| Formula | Symmetry | System | Theory | Result |
|---|---|---|---|---|
| Hf2Ni2Si3 (010) surface | C2/m | spin polarization neglected | r²SCAN | work function 4.45 eV |
| chalcopyrite-type ZnSnSb2 | - | - | r²SCAN with spin-orbit coupling | inversion energy by r2SCAN (negative if inverted) 0.06 eV |